First-principles data

crystal & space group & case & theory & remark & result \\
\hline
monoclinic HfO$_{2}$($\bar{1}$11), starting from the bare surface, with 2 Cl put in place of O at 5.3 per nm² & - & recoil ejection of HfCl2 from the surface, single trajectory, E$_{recoil}$ = 19.99 eV, HfCl$_{2}$ with its bridging ligands kicked collectively along the outward normal, 4 Hf–O + 2 Cl–Hf bonds to the surface, Hf depth 5.73 Å below the top atom, cell area 1.31 nm², 0 K, leaving fragment = kicked atoms + ligands still attached − any lost & r2SCAN molecular dynamics & may be off, as the trajectory didn't conserve energy well & sphere-integrated spin magnetization of the escaping fragment at 14.58 fs 0.00 μ_B; sphere-integrated spin magnetization of the escaping fragment at 29.61 fs 0.00 μ_B; sphere-integrated spin magnetization of the escaping fragment at 45.84 fs 0.00 μ_B; sphere-integrated spin magnetization of the escaping fragment at 63.32 fs 0.00 μ_B; sphere-integrated spin magnetization of the escaping fragment at 81.05 fs 0.00 μ_B; sphere-integrated spin magnetization of the escaping fragment at 105.89 fs 0.00 μ_B \\
Ir(111)-(2×2)-O (θ = 1/4, fcc sites) & - & Cl atom (bonded to Nb; Cl-Nb 2.28 Å; one of 2 alike) of intact adsorbed NbCl5, adsorption density 0.98 nm⁻² & r2SCAN ΔSCF on r2SCAN+rVV10 geometries & its lab check passed, but had no case like this; partly dissociated, with a bond stretched by over 18%; at best metastable, as a reacted form is lower; a bond of the surface opens & Cl 2p3/2 binding energy (referenced to the Fermi level, calibrated to one measured line) 197.93 eV \\
CH$_{3}$CH(CH$_{3}$)OH(ads) → CH$_{3}$CH(CH$_{3}$)O(ads) + H(ads) on Ru(0001) at a CH$_{2}$CHCH$_{2}$ precoverage of 2.9 nm⁻² & - & in-plane cell area 1.02 nm² & rev-vdW-DF2 & this method missed its lab check on clean surfaces' barriers & energy barrier for the surface reaction from the adsorbed initial state 0.46 eV \\
reaction SiH3Cl* → SiH2Cl* + H* on Si-terminated PtSi(011) (axes b < a < c) precovered with 3.8 CH3 per nm² & - & in-plane cell area 1.58 nm² & harmonic transition-state theory on RPBE//rev-vdW-DF2 & the reactant is unbound in this method, so this means little & lg(k$_{fwd}$/s⁻¹) at 200 °C 10.3; lg(k$_{fwd}$/s⁻¹) at 300 °C 10.5; lg(k$_{fwd}$/s⁻¹) at 400 °C 10.6 \\
amorphous InGaO_x (In/Ga = 1/5) & - & O atom (of a hydroxyl; neighbours Ga at 1.91 Å (which has 6 O), Ga at 2.13 Å (4 O), Ga at 2.18 Å (5 O); H at 0.978 Å; 0.98 Å from the defect) at interstitial H (charge -1; as a hydroxyl; nearest metals Ga at 2.2 Å, Ga at 2.3 Å, Ga at 2.3 Å, Ga at 2.6 Å and Ga at 2.7 Å) & r2SCAN & such values missed their lab check; a learned potential made the glass; metals trap two of the electrons, and in HSE06 such forms are almost never as stable as charge +1; includes a lasting rearrangement of the glass; the sign means little, as η is near 1 & ¹⁷O quadrupolar coupling constant C_Q -4.59 MHz; asymmetry parameter η of the electric field gradient tensor 0.87 \\
individual Os atom on the (111) surface of Au & - & - & r2SCAN+rVV10 & - & ΔE for adatom–surface atom exchange -1.444 eV \\
fluorine-passivated wurtzite ZnO(10$\bar{1}$0) with 11.9 fluorine atoms per nm² & - & ligand transfer F* + CF3COOH → CF3COO* + HF, which hands CF3COO to a top Zn atom (originally bonded to 4 F and 1 O), surface area of 1.34 nm² per cell & RPBE//r2SCAN+rVV10 & not checked against measurements; the product has a lower form; the surface is metastable, as it has a lower form & ΔE$_{rxn}$ (separated reactants → separated products) 0.24 eV; desorption energy (E$_{des}$) of the gas-phase product 0.10 eV \\
bixbyite In2O3 & Ia-3 & C on O's site next to Ti on In's site, charge +2, spin 1/2, on the In site with 6 O at a mean 2.19 Å, about C1 symmetry, nucleus: In with 5 O at 2.16 to 2.20 Å and 1 C at 2.40 Å, 2.4 Å from the atom with the most spin & HSE06 & the isotropic part lacks core polarization & smallest-magnitude principal value of the ¹¹⁵In hyperfine tensor 358 MHz; ¹¹⁵In A-tensor principal component (middle in magnitude) 361 MHz; ¹¹⁵In HFC tensor principal value of greatest magnitude 438 MHz \\
gas-phase reaction Hf(CH3O)(MeCp)2(CH3) + cyclo[CH2SiH2CH2SiH2] → Hf(CH2SiH2CH2SiH2OCH3)(MeCp)2(CH3) & - & second reactant: a molecular model of a carbosilane ring of two Si; surface modeled: a low-k organosilicate & ωB97X-D3(BJ) & - & distance in the product between the formerly bonded Hf and O atoms 4.98 Å; product Mayer bond order for the broken hafnium–oxygen bond 0.00; length of the newly formed Hf–C bond in the product 2.26 Å; MBO(Hf–C) for the new bond in the product 0.93; length of the newly formed Si–O bond in the product 1.66 Å; MBO(Si–O) for the new bond in the product 1.06 \\
OH-terminated α-quartz SiO$_{2}$(0001) with 9.7 OH nm⁻² as geminal silanols & - & surface Si atom (bonded to 3 O, and to S of the adsorbate; 1.0 Å below the adsorbate-free surface's top heavy atom) beside reacted atomic S (turned into HOS (with OH from the slab, on Si)), adsorption density 0.70 nm⁻² & PBEsol ΔSCF on r2SCAN+rVV10 geometries & its lab check passed, but had no case like this; other products may be lower & Si 2p3/2 binding energy (referenced to the vacuum level of the adsorbate-free surface, calibrated to one measured line) 108.02 eV; Si 2p3/2 relative binding energy (substrate line set to zero) -0.41 eV \\
bare Mo(110) slab & - & C atom (bonded to 3 C and Ru; one of 2 alike) of intact adsorbed (2,4-dimethylpentadienyl)(ethylcyclopentadienyl)ruthenium, adsorption density 0.89 nm⁻² & PBEsol ΔSCF on r2SCAN+rVV10 geometries & its lab check passed, but had no case like this; partly dissociated, with a bond stretched by over 18% & C 1s binding energy (referenced to the Fermi level, calibrated to one measured line) 284.96 eV \\
the reaction Cu(hfac)(vtms)(g) → SiO2(s) + Cu(s) + 33/4 C(s) + 7/4 CH4(g) + 6 HF(g) & - & hfac: hexafluoroacetylacetonate, vtms: vinyltrimethylsilane, SiC5H12 & optB88-vdW//rev-vdW-DF2 & this method missed its lab check, putting depositions too far uphill & reaction energy from total electronic energies -8.92 eV; ΔG at 200 °C with each gas at 1 bar -13.08 eV; ΔG at 300 °C with each gas at 1 bar -13.89 eV; ΔG at 400 °C with each gas at 1 bar -14.68 eV \\
GaAl7N8 & Cm & interstitial Mn, an ordered alloy & HSE06 & - & d$_{min}$(Mn–N), q = -2 1.87 Å \\
the reaction Al(dmap)Cl* → AlCl* + dmap* on Al-terminated NiAl(100) & - & dmap: 1-dimethylamino-2-propoxide & rev-vdW-DF2 & this method missed its lab check; DFT didn't follow the whole path & energy barrier for the surface reaction from the adsorbed initial state 0.74 eV \\
atomic I adsorbed on Co/Si-terminated CoSi(100) precovered with 3.2 Me-amd per nm² & - & 1.56 nm² cell, Me-amd: N,N'-dimethylacetamidinate & rev-vdW-DF2 & this method missed its lab check on clean surfaces; the layer has a lower arrangement that the search missed; the clean surface's cell may differ in width & weakening of adsorption relative to the clean surface (positive if weaker) 0.09 eV \\
amorphous GaZnO_x (Ga/Zn = 2/1) & - & Ga atom (bonded to 4 O at 1.83 to 1.89 Å) (the 3rd highest in coupling of 3 such), no defects, quench #7 & r2SCAN with semicore states & such values missed their lab check; a learned potential made the glass & ⁷¹Ga quadrupolar coupling constant C_Q -10.6 MHz \\
bare TiN (100) substrate & - & surface Ti atom (bonded to 5 N, and to N of the adsorbate; 0.1 Å below the adsorbate-free surface's top heavy atom) beside intact adsorbed HNEtMe, adsorption density 0.86 nm⁻² & RPBE ΔSCF on r2SCAN+rVV10 geometries & its lab check passed, but had no case like this & Ti 2p3/2 relative binding energy (substrate line set to zero) 0.13 eV \\
MFM capacitor at 0 V (ferroelectric: tetragonal P4mm PbZr$_{0.5}$Ti$_{0.5}$O$_{3}$ (001), both electrodes: Ir (001)) & - & 16 cation planes thick, ending in (Zr,Ti)O2 below and PbO above, ordered alloy, fcc Ir strained to fit the film, abrupt single-domain model & PBEsol on r2SCAN+rVV10 geometries & not checked against measurements; a band edge is near the Fermi level in r2SCAN+rVV10, so carriers may spill into the film; such voltages were far off in lab checks, mostly with the wrong sign & top-minus-bottom electron barrier asymmetry at D = 0, expressed as a voltage 0.73 V \\
surface reaction Al(CH$_{3}$)(ads) + H(ads) → Al(ads) + CH$_{4}$(ads) on Rh(100) & - & - & rev-vdW-DF2 & this method puts whole depositions too far uphill & ΔE$_{rxn}$ (species adsorbed separately) 0.35 eV \\
bare Ta(110) & - & ordered monolayer of the phosphonic acid C11H23O3P (R-PO(OH)2 → RPO3H* + ½ H2, R = undec-10-enyl), 5.21 molecules per nm², 2 per cell & rev-vdW-DF2 & not checked against measurements & reaction energy per molecule relative to the uncoated surface and gas-phase molecules (negative = favorable) -3.63 eV; ΔE$_{rxn}$ per unit area (vs uncoated surface + gas, negative if exothermic) -19.0 eV/nm²; work function of the bare surface 5.02 eV \\
bare β-Ga2O3(010) & - & Si atom (bonded to 3 C and Cl) of intact adsorbed SiMe3Cl, coverage 0.73 per nm² & PBEsol ΔSCF on r2SCAN+rVV10 geometries & its lab check passed, but had no case like this; the surface is metastable, as it has a lower form; at best metastable, as a reacted form is lower & Si 2p3/2 binding energy (referenced to the vacuum level of the adsorbate-free surface, calibrated to one measured line) 107.59 eV \\
In substituting for Hf near the a-HfO$_{2}$/a-In$_{3}$GaZn$_{2}$O$_{8}$ interface & - & site in the amorphous HfO$_{2}$ film, 1.2 Å off interface 2, CN = 6 (O) & HSE06 & one site in one model; involves a charge at which the stack's own anions bond to each other; this method missed its lab check & E(+1/-1) − E$_{V}$, with E$_{V}$ of amorphous In$_{3}$GaZn$_{2}$O$_{8}$ 1.28 eV; separation between the amorphous In$_{3}$GaZn$_{2}$O$_{8}$ conduction-band edge and the +1/-1 trap level, E$_{C}$ − E$_{t}$ 0.98 eV; E(+1/-1) − E$_{V}$, with E$_{V}$ of amorphous HfO$_{2}$ 1.23 eV; separation between the amorphous HfO$_{2}$ conduction-band edge and the +1/-1 trap level, E$_{C}$ − E$_{t}$ 4.32 eV \\
near-interface Si vacancy in SiO$_{2}$/Si$_{0.75}$Ge$_{0.25}$(110) with the Si$_{0.75}$Ge$_{0.25}$ strained to match Si & - & 8.5 Å from interface 2 on the Si$_{0.75}$Ge$_{0.25}$ side, at a site with 1 Ge and 3 Si nearest neighbours & r2SCAN & one site in one model; a nearby site is lower; a lower state of another sort isn't counted; the same calculation in HSE06 missed its lab check & 0/-1 trap level above the Si$_{0.75}$Ge$_{0.25}$ valence band edge 0.29 eV \\
wurtzite GaN & P63mc & Be on Ga's site next to interstitial F, charge 0, atom: F with 1 N at 1.54 Å and 1 Be at 1.62 Å, part of the defect & HSE06 ΔSCF on r2SCAN geometries & such values missed their lab check, which had only other elements & F 1s XPS chemical shift vs. F on the N site (q = +2) -0.55 eV \\
SiH$_{2}$I$_{2}$(ads) → SiHI$_{2}$(ads) + H(ads) over I-precovered (5.1 per nm²) Ru/Si-terminated RuSi(110) of the CsCl type & - & in-plane cell area 0.97 nm² & r2SCAN+rVV10//rev-vdW-DF2 & not checked against measurements; the layer rearranges into a higher form than its reference, and a lower one may exist & ΔE$_{rxn}$ (species adsorbed separately) 0.04 eV \\
vacuum-separated Hf$_{0.5}$Zr$_{0.5}$O$_{2}$ (112) slab containing 7 cation planes and constructed from the tetragonal structure (space group P42/nmc) & - & indexing cell: 3.6 × 3.6 × 5.2 Å, cation order: alternating Hf/Zr planes, adsorbates: none & HSE06 on r2SCAN+rVV10 geometries & not checked against measurements; it may have no barrier to the lower form; only metastable; the k-mesh can miss a band edge & ionisation energy on the higher-vacuum-level side 7.32 eV; ionization potential (IP) at the face with the lower vacuum level 7.18 eV; χ (face with higher E$_{vac}$) 2.18 eV; electron affinity relative to the lower of the film's two vacuum levels 2.04 eV \\
intermediate in the aqueous cleavage of the Si-O bond of SiF-O at a corner of the cube Si8O12, whose other corners bear H (a cluster model of SiO2) by acid hydrolysis with H3O⁺ & - & 3 further explicit waters, etchant at 1 mol/L, associative path; at this point: adduct & B3LYP-D4/C-PCM & - & d(Si–O) for the bond to the leaving group 1.732 Å \\
N substituting for O near the a-Al$_{2}$O$_{3}$/a-InGaZnO$_{4}$ interface & - & 6.5 angstroms inside the InGaZnO$_{4}$ (amorphous) from interface 1 & TASK & one site in one model; the glass itself may hold the carrier; includes a wider rearrangement of the stack; a lower state of another sort isn't counted; an unsure charge correction; its depth differs with its charge; the same calculation in HSE06 missed its lab check & E(+7/+5) − E$_{V}$, with E$_{V}$ of amorphous InGaZnO$_{4}$ 0.41 eV; E(+5/+3) − E$_{V}$, with E$_{V}$ of amorphous InGaZnO$_{4}$ 0.48 eV \\
first intermediate in the aqueous cleavage of the Si-N bond of Si(NHSiH3)(NH2)2-NHSiH3 (a cluster model of silicon nitride) by HF with HCl & - & 3 further explicit waters, etchant at 1 mol/L, its parts already together, associative path; at this point: adduct & ωB97M-V/SMD//B3LYP-D4 & - & Si(central)–N(leaving) Wiberg index 0.80; IAO charge on the central Si atom 1.78 e; IAO charge on the leaving N -1.17 e; WBI of the newly formed Si–F bond 0.46 \\
gaseous Zn(vinyl)2 & - & name: divinylzinc & binary-encounter-Bethe (BEB) theory on G0W0 levels//ωB97X-D3(BJ) & this method missed its lab check & maximum total electron ionization cross section σ$_{max}$ 13.4 Å² \\
wet-etch step in which aqueous F⁻ together with NH$_{4}$⁺ breaks the Ge-Si bond of GeH(SiH$_{3}$)(OH)-SiH$_{3}$ (cluster model for SiGe) & - & extra explicit H2O: 3, etchant: 1 mol/L, preassociated, pathway: direct, no adduct & ωB97M-V/C-PCM//B3LYP-D4 & this method missed its lab check; no saddle was found, so a constrained structure stands in for it & G$_{rel}$ of the first TS (Ge-F forming, Ge-Si breaking) at 25 °C, referenced to the free reactants 131.3 kJ mol⁻¹ \\
α-In$_{2}$Se$_{3}$-type AlGaSe$_{3}$ QL, atomic order Se-Al-Se-Ga-Se (bottom first) & - & reversed form (fourfold metal above) on the polar form's lattice, polar form being the one with its fourfold metal below & r2SCAN & not checked against measurements & ΔE$_{tot}$ w.r.t. the polar polymorph -332.70 meV per 5-atom cell; step in the planar-averaged electrostatic potential, upper vacuum minus lower 1.735 V \\